Task: estimate the HSE06//r2SCAN+rVV10 result for the reaction OH(surface) + HCl(g) → Cl(surface) + H2O(g) on hydroxylated monoclinic HfO2 (001) slab, 7.6 bridging OH per nm², 3.8 OH per nm² replaced by Cl (1.05 nm² cell) (remark: not checked against measurements).
Answer: integral reaction energy at this coverage, averaged from zero coverage -0.02 eV and incremental reaction energy, averaged from 1.9 per nm² up to this coverage 0.05 eV

Q: What does ωB97M-V//ωB97X-D3(BJ) give for the appearance of Cl⁺ from gaseous AlCl(NH2) under electron impact (co-products: Al(NH2) + 2 e⁻) (remark: not checked against measurements)?
A: The 0 K thermochemical threshold energy is 16.15 eV.

Q: What does optB88-vdW//rev-vdW-DF2 give for Cl atom transfer from adsorbed SiClN(CH3)2 to the Si-terminated Mo5Si3(110) surface, leaving SiN(CH3)2* (remark: the same calculation in rev-vdW-DF2 missed its lab check)?
A: The activation energy from the adsorbed reactant is 0.53 eV.

Q: What does r2SCAN with HSE06 band edges give for Pt on Al's site in CuAu-ordered GaAlAs2 in P-4m2 (an ordered alloy) (remark: spin-orbit coupling matters here, and is left out; less sure for a partly filled d or f shell)?
A: The (0/+1) defect level above the top of the valence band is 0.45 eV, the donor ionization energy (0/+1) is 1.39 eV, the acceptor ionization energy (-1/0) is 0.89 eV and the (-1/0) defect level below the bottom of the conduction band is 0.96 eV.

Q: What does r2SCAN ΔSCF on r2SCAN+rVV10 geometries give for a C atom (bonded to H, N and 2 C; one of 2 alike) of intact adsorbed SiH3(NiPr2) on adsorbate-free Cu(111) (coverage 1.14 per nm²) (remark: its lab check passed, but had no case like this; at best metastable, as a reacted form is lower; the hole is probably overscreened in this small cell)?
A: The carbon 1s electron binding energy below the Fermi level after calibration against a single experimental peak is 285.68 eV.

Task: estimate the r²SCAN result for an O atom (bonded to 2 In and 1 Ga; 3.42 Å from the defect) at an O vacancy (charge 0; the missing O was bonded to 1 In and 2 Ga; nearest metals Ga at 1.7 Å, In at 1.9 Å, Ga at 2.4 Å, In at 3.3 Å and Ga at 3.4 Å) in a-InGaZnO4 (cooling rate 3 K/ps) (remark: such values missed their lab check; a learned potential made the glass).
Answer: nuclear quadrupole coupling constant C_Q of ¹⁷O 4.50 MHz and EFG tensor asymmetry 0.88

Task: estimate the r2SCAN + T-matrix and Boltzmann transport result for P incorporated on the N sublattice (P_N) in wurtzite InN in P63mc (neutral, 1e20 defects/cm³, averaged over directions) (remark: this method missed its lab check).
Answer: phononic thermal conductivity kph at 200 K 101 W m-1 K-1, phononic thermal conductivity kph at 400 K 53.3 W m-1 K-1 and phononic thermal conductivity kph at 600 K 35.9 W m-1 K-1

Q: What does r2SCAN+rVV10 give for Hf0.5Zr0.5O2:La (12.5 cat%) in the monoclinic P21/c phase with compensating V_O on 3.12% of sites (clamped to the polar phase's (111) plane at +2% biaxial strain, in its own lowest orientation, one quasi-random Hf14Zr14La4O62 cell)?
A: The mean Z* of La is 4.31 e, the mean Z* of Hf is 5.16 e, the mean Z* of Zr is 5.21 e and the mean Z* of O is -2.62 e.

Q: What does PBEsol on r2SCAN geometries give for one impact of a neutral 5 eV H atom on Si(100)-(2×1), with one Br on each dimer atom (incident along the normal, aimed at a point 0.1 Å from the highest Si atom, on a line that passes 0.77 Å from Br 2.1 Å above the top and 0.10 Å from Si at the top, slab at 0 K) (remark: not checked against measurements; a longer run might end differently; one trajectory, not a mean)?
A: The lasting energy change (of the relaxed slab holding the H and whatever left it, at rest, over the untouched slab and the free projectile) is -1.20 eV.

Q: What does HSE06 give for a H interstitial (H_i) in A-type La2O3 (charge 0, spin 1/2, about D3d symmetry, nucleus: O with 4 La at 2.35 to 2.44 Å and 1 H at 2.47 Å, 2.47 Å from the atom with the most spin, mean of 6 alike) (remark: this charge is never the stable one)?
A: The l = 1 component of the spin population in the atom's PAW sphere is 0.049 electrons.

Task: estimate the PBE0-D3(BJ) result for gaseous AlMe2(NC4H8) (NC4H8: pyrrolidino).
Answer: molecular dipole moment 0.34 D, energy of the highest occupied molecular orbital -6.16 eV, calculated ε_LUMO − ε_HOMO 5.77 eV, ZPVE 500.0 kJ mol⁻¹, standard molar entropy S°_m(298 K) 437 J/(mol K) and harmonic wavenumber of the strongest infrared band 2964 cm^-1

Q: What does a collision-limit estimate on ωB97M-V//PBE0-D3(BJ) with Lindemann falloff give for the gas-phase reaction AlH2(CH2CHCH2) → AlH2 + CH2CHCH2 (remark: not checked against measurements)?
A: The upper bound on the rate constant as log10(k/s⁻¹), 300 °C, 100 Pa N2 is -8.8.

Task: estimate the rev-vdW-DF2//r2SCAN+rVV10 result for the etch step (*Ge)2(*GeH)GeH + NH3(g) → (*Ge)2GeH(NH2) + *GeH2 (NH3 breaking the Ge-Ge dimer bond) on Ge(100)-(2×1):H with one H per dimer atom (1.28 nm² cell) (remark: not checked against measurements).
Answer: reactant adsorption energy (negative if bound) -0.21 eV, E_rxn (product minus isolated reactants) 0.37 eV and E(product) − E(separated reactants) at the best site found 0.30 eV

Q: What does ωB97M-V//ωB97X-D3(BJ) give for the gas-phase dissociation TaCl4(NHtBu)⁺ → TaCl4⁺ + NHtBu (remark: not checked against measurements; the ion is at best metastable)?
A: The ΔE_diss(0 K) is 1.96 eV.

Task: estimate the LAK + Boltzmann transport with a constant mean free path result for MgCo6Ge6 in P6/mmm (r2SCAN structure) (remark: the same calculation in r2SCAN missed its lab check; so anisotropic that a polycrystal's value can lie far from the mean).
Answer: ordinary Hall coefficient R0 at 295 K in a weak field parallel to a (negative for electron-like carriers) 4.57 ×10⁻¹⁰ m³/C, 295 K low-field ordinary Hall coefficient (B along c, electrons negative, holes positive) -8.40 ×10⁻¹⁰ m³/C and direction-averaged ordinary low-field Hall coefficient RH at 295 K (negative for electrons) 0.245 ×10⁻¹⁰ m³/C

Q: What does rev-vdW-DF2 give for iPr-dad adsorbed on Ni(111) (iPr-dad: 1,4-diisopropyl-1,4-diazabutadiene) (remark: this method missed its lab check on binding energies)?
A: The Gibbs adsorption energy within the harmonic approximation at 200 °C and 10 Pa is -1.12 eV, the Gibbs adsorption energy within the harmonic approximation at 300 °C and 10 Pa is -0.80 eV and the Gibbs adsorption energy within the harmonic approximation at 400 °C and 10 Pa is -0.48 eV.

Q: What does PBEsol (partly with r2SCAN force constants) + T-matrix and Boltzmann transport give for C incorporated on the Al sublattice (C_Al) in α-Al2O3 in R-3c (neutral, 1 unpaired electron, C relaxed off the site, 1e20 defects/cm³) (remark: the same calculation in r2SCAN missed its lab check; leaves out scattering by the defect's spin or reorientation)?
A: The mean rate of pure mass-difference scattering of phonons by defects at 2 THz is 0.024 ns⁻¹, the mean rate of pure mass-difference scattering of phonons by defects at 3 THz is 0.12 ns⁻¹, the mean rate of pure mass-difference scattering of phonons by defects at 4 THz is 0.40 ns⁻¹, the mean rate of pure mass-difference scattering of phonons by defects at 6 THz is 2.5 ns⁻¹, the mean rate of pure mass-difference scattering of phonons by defects at 8 THz is 12 ns⁻¹ and the mean rate of pure mass-difference scattering of phonons by defects at 12 THz is 20 ns⁻¹.

Q: What does r2SCAN+rVV10 give for sphalerite-type Ga0.75Sc0.25N with In occupying 16.7% of the cation sublattice (stress-free, one quasi-random Ga28Sc12In8N48 cell) (remark: not checked against measurements)?
A: The relative energy (wurtzite phase = 0) is 47.9 meV per formula unit.

Task: estimate the transition-state theory on r2SCAN+rVV10 result for the reaction C2H3O2* + H2O → AcOH + OH* at a full inhibitor layer of acetic acid (bound by AcOH + OH* → C2H3O2* + H2O; 3.4 per nm²) on amorphous SiO2 with 4.1 OH/nm² (1.45 nm² cell, gas at 10 Pa) (remark: this method missed its lab check on layers' densities and losses; one patch of a glass that a learned potential made; the saddle covers only part of the step; the slab has a lower form).
Answer: Arrhenius parameter Ea for the rate constant from the adsorbed state at 250 °C 0.43 eV, base-10 logarithm of the Arrhenius A factor for reaction from the adsorbed precursor state in s⁻¹ at 250 °C 11.6, lg(k/s⁻¹) for the reaction starting from the adsorbed state, 250 °C 7.5, log10 kr (reverse reaction, kr in s⁻¹) at 250 °C 7.7 and log10 of the reactive sticking coefficient at 250 °C -3.7

Task: estimate the PBE0-D3(BJ)//ωB97X-D3(BJ) result for the unimolecular decomposition of C2F6(g) to C2F5(g) and F(g) (parent molecule: hexafluoroethane) (remark: not checked against measurements).
Answer: bond dissociation energy at 0 K 5.18 eV

Q: What does HSE06 on r2SCAN geometries give for an O atom (bonded to 2 In, 1 Ga and 1 Zn; 3.05 Å from the defect) at interstitial H (charge +1; as a hydroxyl; nearest metals Zn at 2.2 Å, Ga at 2.4 Å, Zn at 2.4 Å, In at 2.6 Å and In at 2.8 Å) in amorphous In-Ga-Zn oxide (In:Ga:Zn = 2:1:1) (remark: such values missed their lab check; a learned potential made the glass)?
A: The nuclear quadrupole coupling constant C_Q of ¹⁷O is -2.90 MHz.

Task: estimate the PBEsol result for wurtzite AlN with Zn on 8.33% of the cation sites and Si on 8.33% of the cation sites ((0001) film at 0% biaxial strain, one quasi-random Al40Zn4Si4N48 cell) (remark: the same calculation in r2SCAN+rVV10 missed its lab check).
Answer: thickness-mode electromechanical coupling coefficient kt² 6.4 %

Task: estimate the rev-vdW-DF2 result for WO(OH)Cl2 adsorbed on Si-terminated t-WSi2(112) (remark: the surface itself rearranges).
Answer: nearest surface Si distance from adsorbate W 2.51 angstrom, nearest-neighbor distance from adsorbate W to surface W 3.11 angstrom, nearest surface Si distance from adsorbate Cl 2.20 angstrom, nearest surface Si distance from adsorbate O 1.71 angstrom, nearest surface W distance from adsorbate O 2.11 angstrom and longest W–Cl bond in the adsorbed species 2.68 angstrom

Q: What does HISS give for oxygen vacancy (V_O) close to the interface between amorphous Al2O3 and amorphous InGaZnO4 (1.5 Å into the amorphous InGaZnO4 from interface 1, total charge +2, reaction: H in the O vacancy + H on a nearby anion → the vacancy + H2) (remark: one path at one site in one model; not checked against measurements)?
A: The forward activation energy is 1.44 eV.